Simulation summary

According to LAK with a full core hole on r²SCAN geometries, an O atom (neighbours Ga at 1.88 Å (which has 4 O), Ga at 2.15 Å (6 O), In at 2.18 Å (6 O), In at 2.38 Å (6 O)) in amorphous In-Ga oxide (In:Ga = 3:1) (defect-free, quenched sample 5, 1 eV broadening, energy scale calibrated to ZnO's measured peak) (remark: not checked against measurements; a learned potential made the glass) has an O K-edge XANES peak height (absolute cross section, peak 1 of 3) of 1.11 Mb, a maximum cross-section σ_max of O K-edge absorption peak 2 of 3 of 0.80 Mb and an O K-edge absorption cross section at the 3rd of 3 peaks of 0.62 Mb.